Calculated properties

kyawthuite (BiSbO4) [C2/c] / r2SCAN, averaged at 300 K / average hole effective mass 2.52 mₑ